DFT results

## silicon, H_i–Au_Si center, charge -1, spin 1/2, about C1 symmetry, nucleus: Si with 4 Si at 2.36 to 2.37 Å, 3.81 Å from the atom with the most spin
r²SCAN on HSE06 geometries results
Voronoi spin population of the atom: 0.035 electrons